First-principles data

r2SCAN ΔSCF run on 4H-SiC, (O_i–Si_C) defect complex, 4H polytype, charge -2, on the C site with 4 Si at 1.88 to 1.90 Å, atom: Si with 4 Si at 2.13 to 2.16 Å and 1 O at 2.21 Å, part of the defect (remark: such values missed their lab check; the frozen core may make Si's shifts 10 to 20% too large) finished: Si 2p core-level shift with respect to the site-averaged pristine bulk value = -4.04 eV, Si 2p initial-state CLS vs. site-averaged Si in the defect-free host = -3.66 eV, final-state contribution to the Si 2p core-level shift relative to the average over Si sites in the perfect crystal = -0.38 eV
HSE06 ΔSCF run on all-amorphous SiO2-on-InGaZnO4 stack, Si atom (bonded to 1 F at 1.57 Å and 3 O at 1.60 to 1.61 Å; bonded to the added F; 5.6 Å into the amorphous SiO2 from the other interface) at an O vacancy with added F (charge +1; 5.7 Å into the amorphous SiO2 from the interface) in a stack (remark: atoms' shifts narrowly missed their lab check; one small model of the interface; the frozen core made Si's shifts 12% too large in test molecules) finished: Si 2p chemical shift from the average binding energy in the bulk-like region of the amorphous SiO2 in the absence of the defect = 0.39 eV
r2SCAN ΔSCF on HSE06 geometries run on nitrided SiO2 film on the Si(110) substrate, Si atom (bonded to 3 O at 1.60 to 1.61 Å and 1 N at 1.73 Å; bonded to the added O; 0.8 Å into the amorphous SiO2 from the interface) at an N dangling bond (backed by two Si) with O in place of the N (charge 0; 0.1 Å into the amorphous SiO2 from the interface) in a stack (remark: atoms' shifts narrowly missed their lab check; one small model of the interface; the frozen core made Si's shifts 12% too large in test molecules) finished: XPS binding-energy shift of Si 2p from the same atom's defect-free value = 0.36 eV
PBEsol ΔSCF on HSE06 geometries run on HfO2/SiO2/(001) Si heterostructure, Si atom (bonded to 1 O at 1.66 Å, 1 S at 2.13 Å and 2 Si at 2.29 to 2.31 Å; bonded to the added S; 0.8 Å into the Si from the Si/SiO2 interface at the channel's upper face) at a Si dangling bond (backed by two Si and one O) with added SH (charge 0; at the Si/SiO2 interface at the channel's upper face) in a stack (remark: atoms' shifts narrowly missed their lab check; one small model of the interface; the frozen core made Si's shifts 12% too large in test molecules) finished: Si 2p binding energy shift with respect to the average in the interior of defect-free silicon = 1.12 eV, ΔE_init(Si 2p) relative to the mean binding energy inside the defect-free Si = 0.64 eV, screening contribution to the Si 2p binding-energy shift with respect to the average inside the silicon without the defect = 0.48 eV
HSE06 ΔSCF run on monoclinic HfO2(001) film on an amorphous SiO2 substrate, Si atom (bonded to 4 O at 1.59 to 1.74 Å; 0.0 Å from the defect's centre; 0.6 Å into the amorphous SiO2 from the interface) at a regular Si atom (as a self-trapping site) (charge +2; 0.6 Å into the amorphous SiO2 from the interface) in a stack (remark: atoms' shifts narrowly missed their lab check; one small model of the interface; the frozen core made Si's shifts 12% too large in test molecules) finished: XPS binding-energy shift of Si 2p from the same atom's defect-free value = 1.43 eV
r2SCAN ΔSCF on HSE06 geometries run on nitrided SiO2 film on a 4H-SiC(11-20) substrate, Si atom (bonded to 3 O at 1.60 to 1.66 Å and 1 C at 1.91 Å; 4.6 Å from the defect's centre; 0.8 Å into the amorphous SiO2 from the interface) at interstitial H (charge +1; at the interface) in a stack (remark: atoms' shifts narrowly missed their lab check; one small model of the interface; the frozen core made Si's shifts 12% too large in test molecules) finished: XPS binding-energy shift of Si 2p from the same atom's defect-free value = 0.46 eV
HSE06 ΔSCF run on GaN/Si3N4 heterostructure formed on the polar surfaces of GaN, Si atom (bonded to 4 N at 1.70 to 1.89 Å; 2.8 Å from the defect's centre; 2.2 Å into the amorphous Si3N4 from the interface at the Ga face (0001) of GaN) at an N dangling bond (backed by two Si) (charge 0; spin moment 1 μB; 3.3 Å into the amorphous Si3N4 from the interface at the Ga face (0001) of GaN) in a stack (remark: atoms' shifts narrowly missed their lab check; one small model of the interface; the mean of any spin-split line; the frozen core made Si's shifts 12% too large in test molecules) finished: XPS binding-energy shift of Si 2p from the same atom's defect-free value = 0.03 eV
HSE06 ΔSCF run on Si4O5N2-on-silicon system with (001) substrate orientation, Si atom (bonded to 4 Si at 2.36 to 2.39 Å; 2.7 Å from the defect's centre; 4.8 Å into the Si from the interface) at interstitial H (charge -1; 7.4 Å into the Si from the interface) in a stack (remark: atoms' shifts narrowly missed their lab check; one small model of the interface; the frozen core made Si's shifts 12% too large in test molecules) finished: Si 2p binding energy shift with respect to the average in the interior of defect-free silicon = -0.48 eV
HSE06 ΔSCF run on SiO2/Si0.75Ge0.25(110) stack with the Si0.75Ge0.25 coherently strained to silicon, Si atom (bonded to 1 F at 1.60 Å and 3 Si at 2.34 to 2.36 Å; bonded to the added F; 0.8 Å into the Si0.75Ge0.25 from the interface) at a Si dangling bond (backed by three Si, a centre of the Pb family) with added F (charge 0; 0.1 Å into the Si0.75Ge0.25 from the interface) in a stack (remark: atoms' shifts narrowly missed their lab check; one small model of the interface; the frozen core made Si's shifts 12% too large in test molecules) finished: XPS binding-energy shift of Si 2p from the same atom's defect-free value = 1.03 eV
HSE06 ΔSCF run on HfO2/SiO2 on s-Si0.75Ge0.25(001) (pseudomorphic to Si), Si atom (bonded to 1 O at 1.62 Å, 1 F at 1.78 Å, 1 Si at 2.35 Å and 1 Ge at 2.44 Å; bonded to the added F; 0.3 Å into the Si0.75Ge0.25 from the Si0.75Ge0.25/SiO2 interface at the channel's upper face) at an O vacancy with added F (charge +1; at the Si0.75Ge0.25/SiO2 interface at the channel's upper face) in a stack (remark: atoms' shifts narrowly missed their lab check; one small model of the interface; the alloy is an ordered stand-in; the frozen core made Si's shifts 12% too large in test molecules) finished: XPS binding-energy shift of Si 2p from the same atom's defect-free value = 1.10 eV
PBEsol ΔSCF on HSE06 geometries run on SiO2/Si3N4 interface, Si atom (bonded to 3 N at 1.74 to 1.77 Å and 1 Se at 2.19 Å; bonded to the added Se; 6.0 Å into the amorphous Si3N4 from the other interface) at an N dangling bond (backed by two Si) with Se in place of the N (charge 0; 5.6 Å into the amorphous Si3N4 from the interface) in a stack (remark: atoms' shifts narrowly missed their lab check; one small model of the interface; the frozen core made Si's shifts 12% too large in test molecules) finished: Si 2p chemical shift from the average binding energy in the bulk-like region of the amorphous Si3N4 in the absence of the defect = 0.12 eV, initial-state part of ΔE_B(Si 2p) w.r.t. the mean E_B of interior sites in amorphous Si3N4 with the defect absent = 0.38 eV, Si 2p CLS, screening part (ref. mean line inside defect-free a-Si3N4) = -0.26 eV
HSE06 ΔSCF on r2SCAN geometries run on gallium nitride (GaN), (Si_Ga–Al_Ga) defect complex, charge +1, atom: Si with 4 N at 1.78 to 1.79 Å, part of the defect (remark: such values missed their lab check; the frozen core may make Si's shifts 10 to 20% too large) finished: Si 2p core-level binding energy shift relative to substitutional Si on the Ga site in charge state +1 = 0.02 eV
HSE06 ΔSCF run on SiO2 on Si0.5Ge0.5(001) strained to Si, Si atom (bonded to 1 H at 1.48 Å, 2 O at 1.64 to 1.65 Å and 1 Si at 2.31 Å; bonded to the added H; 0.2 Å into the Si0.5Ge0.5 from the interface) at interstitial H (charge 0; spin moment 1 μB; 0.6 Å into the amorphous SiO2 from the interface) in a stack (remark: atoms' shifts narrowly missed their lab check; one small model of the interface; the alloy is an ordered stand-in; the mean of any spin-split line; includes a wider rearrangement of the stack; the frozen core made Si's shifts 12% too large in test molecules) finished: ΔBE(Si 2p) vs. the interior average of defect-free Si0.5Ge0.5 = 1.90 eV